According to r2SCAN+rVV10, AgAsCu2Te4 (#121) has an average vibrational frequency of the silver atoms of 84 cm⁻¹, an average vibrational frequency of the copper atoms of 134 cm⁻¹, an average vibrational frequency of the arsenic atoms of 162 cm⁻¹ and an average vibrational frequency of the tellurium atoms of 109 cm⁻¹.